## PtY₄Se₂S [#10], Hf_Y defect (next to 2 Pt, 1 S and 3 Se), 1 in 16
PET-OMAD-S (machine-learned potential) results
ΔE_sub: 1.3 eV

## Ru [Fm-3m], Cu substituting for Ru, 1 in 27
PBEsol results
density of states N(E) averaged over approximately EF ± 0.4 eV: 0.994 states/eV per atom

## YRh2Zn2 [P4/mbm], (100) surface, 10.8 Å film
HSE12 results
remark: doubtful: it includes the strain energy of another functional's geometry
γ_surf: 1.8 J m⁻²

## MnScSi [#62]
HISS results
calculated Eg: 0.0 eV

## Rh₂BaGeP [#107]
PET-OMat-S (machine-learned potential) results
lowest zone-center optical phonon frequency (negative if imaginary): 73.49 cm⁻¹

## ordered In₀.₅Ga₀.₅S₀.₂₅Se₀.₇₅ [#6]
r2SCAN+D3(BJ) results
average volume per atom: 26 Å³ per atom

## Zn₅CdS₅Se [#146], Zn_Cd× defect, 48-atom cell
PBEsol+D3 results
calculated largest spacing between adjacent energy levels near the Fermi level: 1.891 eV
calculated ε(lowest unoccupied) − ε(highest occupied): 1.891 eV

## Sc3Ir2Cu [Cmmm], (100) surface, 9.1 Å film
HSE06 results
density of states N(E) averaged over approximately EF ± 0.2 eV: 0.499 states/eV per atom

## Zr5NiSb3 [P63/mcm]
PBEsol results
density of states N(E) averaged over approximately EF ± 0.4 eV: 0.664 states/eV per atom

## Ga₂CuLaMg (100) [#119], 6.4 Å film
WC results
remark: doubtful: it includes the strain energy of another functional's geometry
γ_surf: 1.3 J m⁻²

## CuMoTi₆ (100) [#139], 10.7 Å film
r2SCAN+SOC results
work function Φ: 4.1 eV

## RuWV [#129]
rev-vdW-DF2 results
remark: doubtful: it includes the strain energy of another functional's geometry
E_f: -0.1 eV per atom

## MoHfV₂O₈ (010) [#35], 10.0 Å film
PBEsol results
work function Φ: 4.8 eV

## CsHO (100) [#62], 11.0 Å film
HLE17 results
EA: 1.0 eV

## Ti3AgTe6 [R-3], (10-10) surface, 7.6 Å film
PBEsol results
γ_surf: 0.5 J m⁻²

## InZnMoF₆ (112̄0) [#149], 5.5 Å film
LDA results
maximum spin magnetic moment on a single atom: 2.529 Bohr magnetons